With HSE, we obtain for GaTl2Cs3O6 (C2/m) ((010) biaxial strain, ε∥ = +1.5%, ε⊥ = 0) (remark: doubtful) a hole effective mass (harmonic mean over directions) of 2.127 m₀.
With r²SCAN, we obtain for Sc2MgSe2Te2 (C2) (remark: doubtful) a hole effective mass (harmonic mean over directions) of 1.754 m₀.
Calculations on montroydite (HgO) (Pnma) (-1.6% uniaxial strain along [010]) with r2SCAN+D3(BJ) yield a hole effective mass (harmonic mean over directions) of 1.242 m₀, a median of the optical transition energies of 5.697 eV, an elastic strain energy of 0.835 meV atom⁻¹ and an axial stress under uniaxial loading (tensile positive) of -0.832 GPa.
Calculations on C3H9ClSi (P21/m) (P = 4 GPa) with DFT-LDA yield a hole effective mass (harmonic mean over directions) of 1.432 m₀.
Calculations on Ga2Al2B3N7 (Imm2) with GGA-PBEsol yield a hole effective mass (harmonic mean over directions) of 0.820 m₀, a GH of 167.0 GPa, an E_Hill of 411.2 GPa, a Poisson's ratio from the Hill-averaged bulk and shear moduli of 0.232 and an empirically estimated Vickers hardness of 25.21 GPa.
Calculations on YbOCl (ytterbium oxide chloride) (R-3m) (under uniaxial strain of -1% in the [11-20] direction) with rev-vdW-DF2 (remark: 4f levels left out) yield a hole effective mass (harmonic mean over directions) of 1.963 m₀, an elastic strain energy of 0.758 meV atom⁻¹ and an axial stress under uniaxial loading (tensile positive) of -1.234 GPa.
Calculations on Al2Si2O7 (Fd-3m) (on the lattice of Sc2Si2O7) with rSCAN yield a hole effective mass (harmonic mean over directions) of 1.562 m₀.
With GGA-PBEsol, we obtain for BaSrCa2Zn2N4 (Amm2) a hole effective mass (harmonic mean over directions) of 0.678 m₀.
Calculations on Al8P5Bi3 (Amm2) with mTASK yield a hole effective mass (harmonic mean over directions) of 0.313 m₀.
With r²SCAN, we obtain for B-ditantalum pentoxide (uniaxial strain ∥ [100]: -4.5%, transverse dimensions constant) (remark: doubtful) a hole effective mass (harmonic mean over directions) of 3.633 m₀.
With GLLB-SC, we obtain for berndtite (stannic sulfide) (P-3m1) a hole effective mass (harmonic mean over directions) of 0.626 m₀.
Calculations on MgBa5Te5S (Cm) with BEEF-vdW yield a hole effective mass (harmonic mean over directions) of 0.499 m₀.